{"compound": "AgPb₂BrCl₄", "space_group": "C2/m", "method": "r²SCAN+rVV10 shifted to the HSE06 gap", "refractive index at 589 nm at 28° to the c axis": 2.20, "refractive index for 589 nm light polarised at an angle of 49° to the a-axis": 2.33, "index of refraction along b at a wavelength of 589 nm": 2.35}
{"compound": "Tl₂Y₂Te₃S", "space_group": "P3m1", "method": "r²SCAN shifted to the HSE06 gap + spin-orbit coupling", "n_o(589 nm)": 3.34, "refractive index at 589 nm for light polarized along c": 3.50}
{"compound": "Li₂CrCl₄", "space_group": "C2/c", "method": "r²SCAN+U shifted to the HSE06 gap", "refractive index at 589 nm for light polarized nearly perpendicular to the ab plane": 1.69, "index of refraction along b at a wavelength of 589 nm": 1.74, "refractive index for 589 nm light polarised at an angle of 8° to the a-axis": 1.74}
{"compound": "VP₄O₁₂", "space_group": "P2₁", "method": "r²SCAN+U shifted to the HSE06 gap", "index of refraction along b at a wavelength of 589 nm": 1.62, "refractive index for 589 nm light polarised at an angle of 19° to the a-axis": 1.63, "refractive index at 589 nm at 30° to the c axis": 1.78}
{"compound": "K₂LaSmS₄", "space_group": "P2/m", "method": "r²SCAN+rVV10 shifted to the HSE06 gap", "index of refraction at 589 nm for light polarized perpendicular to the ab-plane": 2.16, "index of refraction along b at a wavelength of 589 nm": 2.31, "refractive index along the a axis at 589 nm": 2.31}
{"compound": "HgInVCl₆", "space_group": "C2", "method": "r²SCAN+U+rVV10 shifted to the HSE06 gap", "refractive index at 589 nm at 23° to the c axis": 1.81, "refractive index for 589 nm light polarised at an angle of 23° to the a-axis": 1.87, "refractive index at 589 nm in a direction 5° from the b axis": 1.89}
{"compound": "TeSO₄", "space_group": "Ima2", "method": "r²SCAN shifted to the HSE06 gap", "refractive index along the a axis at 589 nm": 2.17, "index of refraction along b at a wavelength of 589 nm": 2.10, "refractive index at 589 nm for light polarized along c": 1.92}
{"compound": "Ca₂PaNpO₈", "space_group": "P2/m", "method": "r²SCAN shifted to the HSE06 gap", "refractive index at 589 nm at 22° to the c axis": 2.27, "refractive index for 589 nm light polarised at an angle of 27° to the a-axis": 2.56, "index of refraction along b at a wavelength of 589 nm": 2.71}
{"compound": "CaAgCl3", "space_group": "C2/m", "method": "r²SCAN+rVV10 shifted to the HSE06 gap", "index of refraction at 589 nm for light polarized perpendicular to the ab-plane": 1.78, "refractive index along the a axis at 589 nm": 1.81, "index of refraction along b at a wavelength of 589 nm": 1.81}
{"compound": "Ca₃Al₂P₄", "space_group": "Pnnm", "method": "r²SCAN shifted to the HSE06 gap", "refractive index along the a axis at 589 nm": 3.02, "index of refraction along b at a wavelength of 589 nm": 3.06, "refractive index at 589 nm for light polarized along c": 3.16}
{"compound": "C₁₀H₁₂O₄S", "space_group": "P2₁", "method": "r²SCAN+rVV10 shifted to the HSE06 gap", "refractive index at 589 nm at 34° to the c axis": 1.64, "index of refraction along b at a wavelength of 589 nm": 1.74, "refractive index for 589 nm light polarised at an angle of 56° to the a-axis": 1.79}
{"compound": "AcCdSbO", "space_group": "P4/nmm", "method": "r²SCAN shifted to the HSE06 gap", "n_o(589 nm)": 3.79, "refractive index at 589 nm for light polarized along c": 3.52}
{"compound": "C₄H₈Br₂O₂Zn", "space_group": "P2₁/c", "method": "r²SCAN+rVV10 shifted to the HSE06 gap", "refractive index at 589 nm for light polarized nearly perpendicular to the ab plane": 1.65, "index of refraction along b at a wavelength of 589 nm": 1.69, "refractive index for 589 nm light polarised at an angle of 6° to the a-axis": 1.73}
{"compound": "Hf₂ON₂", "space_group": "P1", "method": "r²SCAN shifted to the HSE06 gap", "refractive index at 589 nm in a direction 23° from the b axis": 2.56, "refractive index at 589 nm at 32° to the c axis": 2.56, "refractive index for 589 nm light polarised at an angle of 24° to the a-axis": 2.58}
{"compound": "Ca₃BiP", "space_group": "C2/c", "method": "r²SCAN+rVV10 shifted to the HSE06 gap", "index of refraction along b at a wavelength of 589 nm": 3.82, "refractive index at 589 nm at 28° to the c axis": 3.83, "refractive index for 589 nm light polarised at an angle of 47° to the a-axis": 3.88}
{"compound": "C₈H₈Br₂", "space_group": "P2₁/c", "method": "r²SCAN+rVV10 shifted to the HSE06 gap", "refractive index at 589 nm at 17° to the c axis": 1.81, "index of refraction along b at a wavelength of 589 nm": 1.89, "refractive index for 589 nm light polarised at an angle of 57° to the a-axis": 1.91}
{"compound": "SrMnF₆", "space_group": "R3̄m", "method": "r²SCAN+U shifted to the HSE06 gap", "n_o(589 nm)": 1.65, "refractive index at 589 nm for light polarized along c": 1.69}
{"compound": "YPoI", "space_group": "Pmmn", "method": "r²SCAN+rVV10 shifted to the HSE06 gap", "refractive index along the a axis at 589 nm": 2.96, "index of refraction along b at a wavelength of 589 nm": 3.30, "refractive index at 589 nm for light polarized along c": 2.67}
{"compound": "C₁₈H₁₀BrFNNiS₁₀", "space_group": "P1", "method": "r²SCAN+rVV10 shifted to the HSE06 gap", "refractive index at 589 nm at 36° to the c axis": 1.79, "refractive index at 589 nm in a direction 27° from the b axis": 1.89, "refractive index for 589 nm light polarised at an angle of 22° to the a-axis": 2.32}
{"compound": "AlSbO4", "space_group": "Pnc2", "method": "r²SCAN shifted to the HSE06 gap", "refractive index along the a axis at 589 nm": 1.93, "index of refraction along b at a wavelength of 589 nm": 1.88, "refractive index at 589 nm for light polarized along c": 1.89}
{"compound": "LuBiO₃", "space_group": "C2/c", "method": "r²SCAN shifted to the HSE06 gap", "index of refraction along b at a wavelength of 589 nm": 2.17, "refractive index at 589 nm at 20° to the c axis": 2.22, "refractive index for 589 nm light polarised at an angle of 38° to the a-axis": 2.23}
{"compound": "BiCoVO5", "space_group": "P-1", "method": "r²SCAN+U shifted to the HSE06 gap", "refractive index at 589 nm in a direction 33° from the b axis": 2.28, "refractive index at 589 nm at 44° to the c axis": 2.29, "refractive index for 589 nm light polarised at an angle of 43° to the a-axis": 2.34}
{"compound": "Na₃CrV₂Se₆", "space_group": "C2/m", "method": "r²SCAN shifted to the HSE06 gap", "refractive index for 589 nm light polarised at an angle of 13° to the a-axis": 2.57, "refractive index at 589 nm at 31° to the c axis": 2.65, "index of refraction along b at a wavelength of 589 nm": 2.75}
{"compound": "C₂₁H₄₀N₈O₁₁", "space_group": "P1", "method": "r²SCAN+rVV10 shifted to the HSE06 gap", "refractive index at 589 nm in a direction 36° from the b axis": 1.59, "refractive index for 589 nm light polarised at an angle of 32° to the a-axis": 1.61, "refractive index at 589 nm at 45° to the c axis": 1.65}
{"compound": "NaYGeCl₆", "space_group": "P3̄1c", "method": "r²SCAN+rVV10 shifted to the HSE06 gap", "n_o(589 nm)": 1.95, "refractive index at 589 nm for light polarized along c": 1.88}
{"compound": "Cu₂MoO₄(SeO₃)", "space_group": "P2₁/c", "method": "r²SCAN+rVV10 shifted to the HSE06 gap", "refractive index n at 589 nm for polarisation normal to (100)": 2.00, "index of refraction along b at a wavelength of 589 nm": 2.12, "refractive index at 589 nm for light polarized along c": 2.18}
{"compound": "CaPdTeO₆", "space_group": "P3̄1c", "method": "r²SCAN shifted to the HSE06 gap", "n_o(589 nm)": 2.31, "refractive index at 589 nm for light polarized along c": 2.04}
{"compound": "dichlorodifluoromethane", "space_group": "Fdd2", "method": "r²SCAN+rVV10 shifted to the HSE06 gap", "refractive index along the a axis at 589 nm": 1.62, "index of refraction along b at a wavelength of 589 nm": 1.51, "refractive index at 589 nm for light polarized along c": 1.55}
{"compound": "manganese borohydride", "space_group": "P4̄n2", "method": "r²SCAN shifted to the HSE06 gap", "n_o(589 nm)": 1.72, "refractive index at 589 nm for light polarized along c": 1.74}
{"compound": "Mo₃Te₂Se₄", "space_group": "P3m1", "method": "r²SCAN+rVV10 shifted to the HSE06 gap", "n_o(589 nm)": 4.60, "refractive index at 589 nm for light polarized along c": 3.61}
{"compound": "C10H11AuIN3", "space_group": "P-1", "method": "r²SCAN+rVV10 shifted to the HSE06 gap", "refractive index at 589 nm in a direction 17° from the b axis": 1.88, "refractive index for 589 nm light polarised at an angle of 25° to the a-axis": 2.01, "refractive index at 589 nm at 12° to the c axis": 2.03}
{"compound": "Sr₂AlO₃F", "space_group": "P4/nmm", "method": "r²SCAN shifted to the HSE06 gap", "n_o(589 nm)": 1.74, "refractive index at 589 nm for light polarized along c": 1.76}